[SOGGA11] TiTaGe in I4/mmm, No. 139: volume = 17.8 Å³/atom
[r2SCAN meta-GGA] Zn4SnSi3P8 in C2, No. 5: volume = 19.8 Å³/atom